Computed values

## Ti3P-type Ta₃Si
r²SCAN results
shear modulus: 96 GPa
Young's modulus: 251 GPa

## TlRu11O44(IO3) [P1]
HSE results
calculated band gap with spin-orbit coupling: 1.23 eV

## K3Au4Te4 [Pbam]
r²SCAN results
shear modulus: 13 GPa
Young's modulus: 32 GPa

## TcVO₃ [R32, #155]
r²SCAN+U results
volume: 10.4 Å³/atom

## ThMo6Se8 [R-3]
r²SCAN+rVV10 results
volume: 20.5 Å³/atom

## ordered Hf₀.₂Ti₀.₈N [I4/m, #87], Hᵢ
r²SCAN results
binding energy of one added H atom: -2.20 eV
volume that one added H atom takes up: 2.9 Å³
change of the cell's net moment with one H atom added: 0.00 μB

## Ac₂Si₂S₇ [P1̄, #2]
r²SCAN results
density: 4.31 g/cm³
energy above competing phases: 58 meV/atom
cohesive energy: 4.95 eV/atom

## In5Se [C2/m], (20-1) surface
r²SCAN results
remark: on the In side of (20−1), nearest to In
energy of CO2's fragments side by side in r2SCAN: 0.70 eV

## Hf3AuGa [Pmn21]
r²SCAN results
density: 13.57 g/cm³
energy above competing phases: 68 meV/atom
cohesive energy: 5.52 eV/atom
states at Fermi level: 0.87 per eV per atom

## SnSiO4 [I41md]
r²SCAN results
electronic permittivity by r2SCAN: 3.70

## TiNiRh2 [P42/mmc], (112) surface, no spin
r²SCAN results
surface energy: 2.39 J/m2

## TaGaLaBaN₃ [Cmcm, #63]
r²SCAN results
bulk modulus: 91 GPa

## Ca3V2O8 [Fddd], (001) surface
r²SCAN results
remark: perhaps lowered by a distortion
surface energy: 0.84 J/m2

## Zn₂Si₅O₁₂ [C2, #5]
r²SCAN+rVV10 results
net magnetic moment: 0.00 μB/atom

## ordered LaIn₀.₅Al₀.₅O₃ [P2₁/c, #14]
r²SCAN results
net magnetic moment: 0.00 μB/atom

## Nb12Sb7Te21 [R3m]
r²SCAN results
net magnetic moment: 0.00 μB/atom

## Cu2BeSiTe4 [I-4]
a fit to the RPA's screening (on r²SCAN's bands) results
inverse range of the screening: 1.21 Å⁻¹

## Ti₂FeCsO₆ [Immm, #71]
r²SCAN+U results
calculated band gap: 3.03 eV

## Ti₃CaSb₄ [Fmmm, #69]
r²SCAN+rVV10 results
volume: 22.3 Å³/atom

## ScSbO₄ [P2/c, #13]
r²SCAN+rVV10 results
formation energy: -2.63 eV/atom

## GaCu₇Ni₄ (0001) surface [P6₃, #173]
r²SCAN results
surface energy: 1.46 J/m2

## Cu12Hg5BeIn12S30 [Cm]
r²SCANh results
formation energy: -0.61 eV/atom

## Ba3PtO4 [I4/mmm]
r²SCAN results
density: 7.65 g/cm³
energy above competing phases: 48 meV/atom
cohesive energy: 5.18 eV/atom

## Rh₃Ge₂ [P3̄m1, #164]
r²SCAN results
net magnetic moment: 0.00 μB/atom